Computed values

r2SCAN run on InGaZnO₄ (amorphous, quench rate = 3 K/ps), O atom (bonded to 1 In, 1 Ga and 1 Zn; 3.31 Å from the defect) at an O vacancy holding one H (charge -1; as H on metal; the missing O was bonded to 2 In, 1 Ga and 1 Zn; nearest metals In at 1.3 Å, In at 2.1 Å, Ga at 2.3 Å, Zn at 2.7 Å and Ga at 3.4 Å) (remark: not checked against measurements; a learned potential made the glass; metals trap two of the electrons, and in HSE06 such forms are almost never as stable as charge +1; without the cell's charged background, about 0.2 eV higher per unit of positive charge; with the core hole its sign may differ) finished: initial-state O 1s binding energy relative to the average for oxygen in the defect-free film = 0.09 eV, initial-state O 1s core-level binding energy shift relative to the same atom in the defect-free structure = 0.13 eV
r2SCAN run on amorphous In-Ga oxide (In:Ga = 1:1), O atom (bonded to 1 In and 2 Ga; 3.01 Å from the defect) at interstitial H (charge +1; as a hydroxyl; nearest metals In at 2.7 Å, In at 2.7 Å, In at 2.7 Å, Ga at 3.0 Å and In at 3.3 Å) (remark: not checked against measurements; a learned potential made the glass; without the cell's charged background, about 0.2 eV higher per unit of positive charge; with the core hole its sign may differ) finished: initial-state O 1s binding energy relative to the average for oxygen in the defect-free film = -0.63 eV, initial-state O 1s core-level binding energy shift relative to the same atom in the defect-free structure = -0.70 eV
r2SCAN run on amorphous In-Ga-Zn oxide (In:Ga:Zn = 5:1:3), O atom (bonded to 2 In and 1 Ga; to 3 In and 1 Ga without the defect; 3.63 Å from the defect) at interstitial H (charge -1; as a hydroxyl; nearest metals Zn at 2.6 Å, In at 2.8 Å, In at 2.9 Å, In at 3.1 Å and In at 3.1 Å) (remark: not checked against measurements; a learned potential made the glass; metals trap two of the electrons, and in HSE06 such forms are almost never as stable as charge +1; includes a lasting rearrangement of the glass; without the cell's charged background, about 0.2 eV higher per unit of positive charge; with the core hole its sign may differ) finished: initial-state O 1s binding energy relative to the average for oxygen in the defect-free film = -1.00 eV, initial-state O 1s core-level binding energy shift relative to the same atom in the defect-free structure = -0.77 eV
r2SCAN run on amorphous oxide with a metal composition of In:Ga:Zn = 4:2:3, O atom (bonded to 4 Zn; 3.87 Å from the defect) at interstitial H (charge -1; as a hydroxyl; nearest metals Zn at 2.4 Å, Ga at 2.5 Å, Zn at 3.0 Å, In at 3.2 Å and Ga at 3.3 Å) (remark: not checked against measurements; a learned potential made the glass; it may ionize in a larger cell; metals trap two of the electrons, and in HSE06 such forms are almost never as stable as charge +1; includes a lasting rearrangement of the glass; without the cell's charged background, about 0.2 eV higher per unit of positive charge; with the core hole its sign may differ) finished: initial-state O 1s binding energy relative to the average for oxygen in the defect-free film = 0.31 eV, initial-state O 1s core-level binding energy shift relative to the same atom in the defect-free structure = 0.12 eV